[r²SCAN] MgLa2TiO6 (P4/mmm): formation energy per atom = -3.53 eV per atom
[GGA-PBE] ScAlTa2O8 (Imm2): formation energy per atom = -3.02 eV per atom
[SevenNet-0 (machine-learned potential)] SnGeSi10 (Cm): formation energy per atom = 0.04 eV per atom
[GGA-PBE] Sr2HfZrO6 (Pmm2) (remark: doubtful: it includes the strain energy of another functional's geometry): formation energy per atom = -3.33 eV per atom
[GGA-PBEsol] PdNi3Si4 (Pm) (remark: doubtful: it includes the strain energy of another functional's geometry): formation energy per atom = -0.56 eV per atom
[GGA-PBE] Mn3IrGe (P212121): formation energy per atom = -0.11 eV per atom
[LDA] HfSTe (P-6m2) (remark: doubtful: it includes the strain energy of another functional's geometry): formation energy per atom = -1.05 eV per atom
[PET-OMAD-S (machine-learned potential)] Ga8As5Sb3 (Cm): formation energy per atom = -0.22 eV per atom
[GGA-PBE] Fe2Co3Ni3 (P-4m2): formation energy per atom = -0.06 eV per atom
[SevenNet-l3i5 (machine-learned potential)] Ba3ZrTi2Se9 (P4mm): formation energy per atom = -1.49 eV per atom
[r2SCAN+D4] Na2Li2Se3S (P3m1) (remark: doubtful: it includes the strain energy of another functional's geometry): formation energy per atom = -0.98 eV per atom
[GGA-PBE] CoCuIn3 (P3m1): formation energy per atom = 0.01 eV per atom